amorphous hafnium zirconium oxynitride (Hf0.59Zr0.41O1.286N0.476) by r2SCAN+rVV10 (remark: a learned potential made the glass) -> harmonic heat capacity (100 K) 0.127 J/(g K), harmonic heat capacity (150 K) 0.191 J/(g K), harmonic heat capacity (200 K) 0.242 J/(g K), harmonic heat capacity (250 K) 0.279 J/(g K), harmonic heat capacity (300 K) 0.307 J/(g K), harmonic heat capacity (400 K) 0.342 J/(g K)